Computed values

## clean (111) surface of iridium, surface Ir atom (bonded to 9 Ir, and to C of the adsorbate; 0.2 Å above the adsorbate-free surface's top heavy atom) beside intact adsorbed COS, at a coverage of 0.98/nm²
r2SCAN+rVV10 results
remark: at best metastable, as a reacted form is lower
lower end of the Ir–Ir bond-length range: 2.74 Å
longest Ir–Ir bond length: 2.87 Å
Ir–C(ads) bond length: 1.98 Å